Q: What does HSE06 on r2SCAN geometries give for a Ga atom (neighbours O at 1.87, 1.90 and 1.92 Å; H at 1.53 Å; nearest metal Ga at 2.96 Å; 1.53 Å from the defect) at an O vacancy holding one H (charge -1; as H on metal; the missing O was bonded to 3 Ga; nearest metals Ga at 1.9 Å, Ga at 2.4 Å, Ga at 2.5 Å, Ga at 2.7 Å and Zn at 3.4 Å) in a-InGaZnO4 (cooling rate 3 K/ps) (remark: such values missed their lab check; a learned potential made the glass; it may ionize in a larger cell; metals trap two of the electrons, and in HSE06 such forms are almost never as stable as charge +1)?
A: The quadrupole coupling C_Q of ⁷¹Ga is -31.4 MHz and the field-gradient asymmetry η is 0.14.